K6TaNbO16 (space group C2), -3% (001) biaxial strain, out-of-plane dimension fixed / PBE (remark: doubtful) / me*: 3.68 m₀
MnFeNi6 (space group P4/mmm), -0.75% biaxial strain in the (110) plane / PET-OMat-S (machine-learned potential) / atomic volume: 11.0 Å3/atom
MnPdOSe (space group Cm) / PET-OMat-S (machine-learned potential) / atomic volume: 16.6 Å3/atom
AlWMo2 (space group P2/m), (100) biaxial strain, ε = -0.8% / r²SCAN / a-axis lattice constant: 2.725 angstrom / length of lattice vector b: 4.363 angstrom / unit-cell edge length c: 5.271 angstrom / calculated density: 10.88 g/cm^3 / average nearest-neighbor distance: 2.660 angstrom / minimum first-shell distance around W: 2.689 angstrom
In2GaSbAs2 (space group Imm2) / WC / bulk modulus B0: 54 GPa
Pb2OF2 (space group C2/m), keeping the Sn2OF2 lattice / LDA / me*: 0.54 m₀
GeSi5N8 (space group Pm), uniaxial strain ε = +3% along [010] / PET-MAD-S 1.6 (machine-learned potential) / strain energy Es: 13.38 meV/atom / applied uniaxial stress (σ > 0 for tension): 13.10 GPa
HfZrNbN3 (space group Imm2) / PBE / density of states within about 0.2 eV of the Fermi energy: 0.330 states/eV per atom